First-principles data

formula & system & theory & remark & energy of formation from CH₄(g), H₂O(g) and H₂(g) [eV] \\
\hline
CH₂OH on Cp-precovered Rh(111) (1.9 Cp/nm²) & in-plane cell area 1.57 nm² & rev-vdW-DF2 & this method missed its lab check on clean surfaces & 1.03 \\